Computed values

Zn$_{2}$Pt$_{9}$Mg (#123) was studied in DFT-r2SCAN, where its states at the Fermi level equals 0.90 per eV per atom.
Ba3Au2In3 (Cmcm) was studied in DFT-r2SCAN, where its states at the Fermi level equals 0.65 per eV per atom.
RhHf$_{4}$N$_{2}$ (#63) was studied in DFT-r2SCAN, where its states at the Fermi level equals 0.39 per eV per atom.
VZrGe (#139) was studied in DFT-r2SCAN, where its states at the Fermi level equals 0.34 per eV per atom.
RhCa$_{2}$Ba (#63) was studied in DFT-r2SCAN, where its states at the Fermi level equals 0.60 per eV per atom.
Bi$_{2}$AgNi (#164) was studied in DFT-r2SCAN, where its states at the Fermi level equals 0.36 per eV per atom.
Within DFT-r2SCAN, BaPt3GeSi (Cmcm) is found to have a states at the Fermi level of 0.38 per eV per atom.
Within DFT-r2SCAN, LaRhCu4 (Cmmm) is found to have a states at the Fermi level of 0.31 per eV per atom.
Within DFT-r2SCAN, Rh$_{2}$AgF$_{11}$ (#140) is found to have a states at the Fermi level of 0.52 per eV per atom.
Within DFT-r2SCAN, Ga$_{3}$Au$_{6}$La$_{2}$ (#167) is found to have a states at the Fermi level of 0.51 per eV per atom.
Within DFT-r2SCAN, Ru$_{4}$NiHf$_{5}$ (#123) is found to have a states at the Fermi level of 0.30 per eV per atom.
Within DFT-r2SCAN, Ni$_{7}$Ti (#225) is found to have a states at the Fermi level of 1.06 per eV per atom.
Within DFT-r2SCAN, SnIn$_{3}$Ag$_{4}$Sr$_{2}$ (#115) is found to have a states at the Fermi level of 0.44 per eV per atom.
Bi$_{6}$IrRu (#12) was studied in r2SCAN+rVV10, where its states at the Fermi level equals 0.89 per eV per atom.
Within DFT-r2SCAN, NpSi3 (Pm-3m) is found to have a states at the Fermi level of 0.48 per eV per atom.
Within DFT-r2SCAN, Zn$_{5}$AgBa$_{6}$ (#65) is found to have a states at the Fermi level of 0.80 per eV per atom.
Within DFT-r2SCAN, Ru$_{4}$MoSc$_{3}$ (#166) is found to have a states at the Fermi level of 0.33 per eV per atom.
Within DFT-r2SCAN, AgPdSrGe$_{2}$ (#119) is found to have a states at the Fermi level of 0.43 per eV per atom.
Within DFT-r2SCAN, Ag$_{5}$Pt (#65) is found to have a states at the Fermi level of 0.24 per eV per atom.
Sn$_{4}$CuIr$_{3}$La$_{2}$ (#115) was studied in DFT-r2SCAN, where its states at the Fermi level equals 0.58 per eV per atom.
Within DFT-r2SCAN, La2Pd3Si (Pmm2) is found to have a states at the Fermi level of 0.53 per eV per atom.
Within DFT-r2SCAN, ordered Nb$_{2}$W$_{2.5}$Mo$_{0.5}$ (#123) is found to have a states at the Fermi level of 0.44 per eV per atom.
PtRuZr$_{6}$ (#139) was studied in DFT-r2SCAN, where its states at the Fermi level equals 1.01 per eV per atom.
Rh$_{2}$EuSi$_{2}$ (#139) was studied in DFT-r2SCAN, where its states at the Fermi level equals 0.53 per eV per atom.
Within DFT-r2SCAN, Pd$_{3}$IrLa$_{2}$Sb$_{4}$ (#115) is found to have a states at the Fermi level of 0.44 per eV per atom.
tetragonal DyAu2Si2 (I4/mmm) was studied in DFT-r2SCAN, where its states at the Fermi level equals 0.23 per eV per atom.
V (Im-3m) was studied in DFT-r2SCAN, where its states at the Fermi level equals 1.67 per eV per atom.
Within DFT-r2SCAN, ZnY$_{4}$S$_{3}$ (#139) is found to have a states at the Fermi level of 0.31 per eV per atom.
Sn$_{3}$Ti$_{12}$Zr (#47) was studied in DFT-r2SCAN, where its states at the Fermi level equals 0.97 per eV per atom.
PtNiMnNb (#47) was studied in DFT-r2SCAN, where its states at the Fermi level equals 0.30 per eV per atom.
Zn$_{6}$AuMg$_{2}$ (#12) was studied in DFT-r2SCAN, where its states at the Fermi level equals 0.22 per eV per atom.
CaLaMgGa (F-43m) was studied in DFT-r2SCAN, where its states at the Fermi level equals 0.41 per eV per atom.